Calculated properties

monoclinic MnGeS3 (P21/c)
functional: r2SCAN+rVV10 shifted to the HSE06 gap
RI (long-wavelength limit): 2.28
high-frequency dielectric constant: 5.22
RI at 589 nm: 2.40
static electronic birefringence: 0.042
589 nm birefringence: 0.032
Abbe no.: 14